| Crystal | Space group | Case | Functional | Remark | Result |
|---|---|---|---|---|---|
| clean Co(0001) | - | full inhibitor layer of butanal (bound by butanal → C4H7O* + ½ H2), 1.47 nm² cell, 6.1 molecules per nm² | optB88-vdW//r²SCAN+rVV10 | r2SCAN+rVV10 missed its lab check on layers' densities and losses | mean reaction energy per molecule -0.89 eV; ΔE_rxn for re-adsorbing the most weakly bound molecule -1.11 eV |
| pristine Si(001)(2×1) | - | band of the bend of SiH bonded to Ge and two Si (2 modes per cell) at the reacting site after the step SiH3CH3(g) → SiH2CH3* + H* (at the two atoms of one dimer (bare Si and bare Ge)), 2.4 nm² cell | PBEsol | not checked against measurements; the product may have lower forms; rough, from few k-points | in-plane infrared intensity I_x + I_y per cell 490 km/mol |
| bare Al(111) | - | C atom (in C5MoO5; bonded to O and Mo; one of 5 alike) of the adsorbed product of the step Mo(CO)6 → Mo(CO)5* + CO*, coverage 0.91 per nm² | RPBE ΔSCF on r²SCAN+rVV10 geometries | its lab check passed, but had no case like this; the product may have lower forms | binding energy E_b of the carbon 1s level with respect to the Fermi energy after calibration to one experimental line 286.07 eV |
| the reaction CO* → C* + O* on Si-terminated Mo3Si(110) | - | - | optB88-vdW//rev-vdW-DF2 | not checked against measurements | reaction energy with each species adsorbed separately 0.70 eV |
| interstitial F in non-crystalline In-Ga oxide of metal ratio In:Ga = 1:1 | - | at a site where it rests at charge -1 as a fluoride ion, with F bonded to Ga at 1.94 Å, Ga at 1.97 Å, Fermi level at the conduction band minimum, against ½F2 | DD-PBE0 | a learned potential made the glass; not checked against measurements; one site in one model | ΔE_f (charge -1) -3.31 eV |
| monoclinic hafnia | P2₁/c | Ir_Hf, net spin 1 μB at charge -4 and 0 μB at charge -5, in a metastable form at charge -5 | HSE06 | one charge is never the lowest (negative U); an unsure charge correction | ΔQ in the one-dimensional configuration coordinate diagram (-4/-5) 4.46 amu^½ Å; maximum ionic displacement between the -4 and -5 charge states 0.26 Å |
| amorphous SiOCN with 11% H (modelled as Si40O40N18C10H14) | - | one CO molecule, at one cell's lowest site, centred 2.73 Å from the nearest atom of the undisturbed glass, closest contact O to H 2.47 Å | rev-vdW-DF2 on r²SCAN+rVV10 geometries | not checked against measurements; the glass is a bond-switching model; for the intact gas, which may also react with the glass | gas insertion energy E_ins (w.r.t. the free gas, negative for binding) -0.34 eV |
| IrH_ads on iridium (111) | - | - | r²SCAN+rVV10//rev-vdW-DF2 | the same calculation in rev-vdW-DF2 missed its lab check | formation energy from bulk Ir and gaseous H₂ 1.24 eV |